Calculated properties

Boltzmann equation in r2SCAN gives the gallium aluminum nitride GaAl2N3 (#8) (temperature: 300, grain: 100) an average κ_L at 300 K (BTE, r2SCAN) of 129.13 W m⁻¹ K⁻¹, a smallest principal value of the lattice thermal conductivity tensor at 300 K from the Boltzmann transport equation with r²SCAN of 105.73 W m⁻¹ K⁻¹, a ratio of largest to smallest principal lattice thermal conductivity at 300 K from the phonon Boltzmann equation at the r²SCAN level of 1.48, an average phonon broadening relative to mode frequency at 300 K from the BTE with the r2SCAN functional of 0.30 %, a relative coherence contribution to the lattice thermal conductivity at 300 K (BTE, r2SCAN) of 0.00 % and an orientationally averaged lattice thermal conductivity κ_lat for 100 nm grains at 300 K from the Boltzmann transport equation with r2SCAN of 33.80 W m⁻¹ K⁻¹.

r2SCAN predicts that the lanthanum cobalt gallium oxide La2CoGaO6 (#148) has a net magnetization of 0.00 μB/atom.

Experiment gives FeCr2O4 (spinel, Fd-3m) a density of 4.97 g/cm³. r2SCAN+U gives the iron chromium oxide FeCr2O4 (#141) a ρ of 5.02 g/cc and an E_compound − E_competing phases of -50 meV atom⁻¹.

r2SCAN gives a (210)-oriented surface of hafnium cobalt germanide HfCoGe (#62) a work function Φ of 4.36 eV.